Simulation summary

[r2SCAN+rVV10] pristine (-111) facet of m-HfO2, surface O atom (bonded to 2 Hf, and to Si of the adsorbate; level with the adsorbate-free surface's top heavy atom) beside intact adsorbed Si2H6, surface coverage 0.76 nm⁻² (remark: at best metastable, as a reacted form is lower): shortest O–Hf bond = 2.07 Å, longest O–Hf bond length = 2.19 Å, O–Si(ads) bond length = 1.72 Å